First-principles data

## a-InGaZnO (In:Ga:Zn = 2:2:1), Ga atom (bonded to 4 O at 1.85 to 1.87 Å), non-defective cell, melt-quench realization 6
LAK on r2SCAN geometries results
remark: such values missed their lab check; a learned potential made the glass
NQCC C_Q for Ga-71: 17.2 MHz

## bare monoclinic HfO2(-111), one impact of a neutral 5 eV O atom, incident along the normal, on a line that passes 0.80 Å from O 1.2 Å below the top and 1.59 Å from Hf 1.2 Å below the top, slab at 0 K
r2SCAN+rVV10 on r2SCAN geometries results
remark: not checked against measurements; one trajectory, not a mean
lasting energy change (of the relaxed slab holding the O and whatever left it, at rest, over the untouched slab and the free projectile): -2.47 eV